formula	symmetry	case	method	remark	result
RbTlO	C2/m	(110) surface, 10.6 Å film	HISS+SOC	doubtful: it includes the strain energy of another functional's geometry	surface energy 0.2 J/m²
Al4Ca	I4/mmm, tetragonal	(100) surface plane, 6.4-Å-thick slab	PBEsol+D3	-	density of states within about 0.2 eV of the Fermi level 0.539 states/eV per atom
Zn4Ca5Ge	P4/mmm, tetragonal	-	DFT (r2SCAN)	-	volume 24 Å³ per atom
Ni3V	P6_3/mmc, hexagonal	-	DFT-PBEsol	-	elastic constant C33 439.6 GPa; elastic constant C44 75.95 GPa; Poisson's ratio (Hill average) 0.307; longitudinal speed of sound in a polycrystal 6.633 km/s; transverse speed of sound in a polycrystal 3.498 km/s; elastic Debye temperature 527.1 K
Hf3Ca2O8	C2/m, monoclinic	(100) surface plane, 15.7-Å-thick slab	r2SCAN+rVV10	doubtful: it includes the strain energy of another functional's geometry	surface energy 1.0 J/m²
CuNa2CsS2	I4/mmm, tetragonal	(100) surface plane, 7.4-Å-thick slab	DFT-PBEsol	doubtful: the cells may differ in a second way, such as a distortion that only some of them made, so their differences needn't come from the stated change	calculated smallest direct gap 1.474 eV
TiTa2HfSe8	-	P-on-Se substitution (site 1 of 8) in a sheet, site fraction 1/32	hybrid DFT (HSE06)	doubtful: it includes the strain energy of another functional's geometry	substitution energy 0.5 eV
Sn2Ge6Se3Te5	Pm, monoclinic	-	DFT-PBEsol	-	formation energy -0.2 eV per atom
Pb2SrF6	Immm, orthorhombic	(001) surface plane, 12.4-Å-thick slab	SevenNet-l3i5+D3(BJ) (machine-learned potential)	-	surface energy 0.5 J/m²
ZnAg3Sr2	Fmmm, orthorhombic	-	DFT (r2SCAN)	-	density of states within about 0.4 eV of the Fermi level 0.494 states/eV per atom
Eu2ZnCu3Ga4	Cm	-	hybrid DFT (HSE06)	doubtful: it includes the strain energy of another functional's geometry	formation energy -0.3 eV per atom
YLa4Se5	I4/mmm, tetragonal	(110) surface plane, 8.9-Å-thick slab	vdW-DF2	-	work function 2.8 eV
Ag2ScSb	P4/mmm, tetragonal	-	AM05	-	density of states within about 0.4 eV of the Fermi level 0.326 states/eV per atom
ZnPVO5	C2/c	-	HISS	-	calculated widest gap near the Fermi level 4.091 eV; calculated gap between filled and empty levels 4.091 eV; largest spin moment on one atom 1.636 μB
PtZrHfSe6	Cm, monoclinic	two-dimensional (2D) nanosheet, N = 2 layers	mBEEF	-	calculated band gap 1.0 eV
InZnBa2	-	(110) slab, with a thickness of about 14 Å	hybrid DFT (HSE06)	-	work function 2.6 eV